Calculated properties

Calculations on electrons in Ba2OSe in P4/nmm with r2SCAN with spin–orbit coupling yield a highest power factor normalised by the relaxation time at 300 K of 3.3 ×10¹⁰ W/(m K² s), a highest power factor normalised by the relaxation time at 600 K of 9.0 ×10¹⁰ W/(m K² s) and a highest power factor normalised by the relaxation time at 900 K of 15 ×10¹⁰ W/(m K² s).
Calculations on electron carriers in orthorhombic Ca2In2O5 in Ima2, no. 46 with r2SCAN with spin–orbit coupling yield a highest power factor normalised by the relaxation time at 300 K of 2.5 ×10¹⁰ W/(m K² s), a highest power factor normalised by the relaxation time at 600 K of 6.7 ×10¹⁰ W/(m K² s) and a highest power factor normalised by the relaxation time at 900 K of 12 ×10¹⁰ W/(m K² s).
With HSE06 with spin–orbit coupling, we obtain for hole carriers in orthorhombic SbSe in Imm2, no. 44 a max. power factor/τ (Seebeck magnitude ≥ 100 μV/K, T = 600 K) of 26 ×10¹⁰ W/(m K² s) and a max. power factor/τ (Seebeck magnitude ≥ 100 μV/K, T = 900 K) of 68 ×10¹⁰ W/(m K² s).
Calculations on hole carriers in cubic lithium oxide in Fm-3m, no. 225 with r2SCAN with spin–orbit coupling yield a highest power factor normalised by the relaxation time at 300 K of 31 ×10¹⁰ W/(m K² s), a highest power factor normalised by the relaxation time at 600 K of 66 ×10¹⁰ W/(m K² s) and a highest power factor normalised by the relaxation time at 900 K of 94 ×10¹⁰ W/(m K² s).